First-principles data

When ZnAl2VO6 (C2/c) is calculated with r2SCAN+U and HSE06, the wavenumber of the most intense infrared band is 667 cm-1, the intensity of the strongest infrared line is 2382 km/mol, the total IR intensity is 9226 km/mol and the maximum polar-mode LO frequency ω_LO is 980 cm-1.
We ran r2SCAN meta-GGA on ilmenite silver metaantimonate (remark: without LO-TO splitting) and found that its top zone-centre optical mode is 647 cm-1.